According to SCAN, K₈OSe₃ in I4/mmm has a net spin moment of 0.00 μ_B/atom.
According to r2SCAN+rVV10, BiBa₂I in C2/c has an elastic shear modulus of 13 GPa and an elastic modulus (E) of 34 GPa.
According to r2SCAN, Co₃Sc₂Ge in P6₃/mmc has a ΔHf of -0.47 eV atom⁻¹.
At the r2SCAN level, the (110) face of half-Heusler RhScTe shows an ionization energy of 3.59 eV.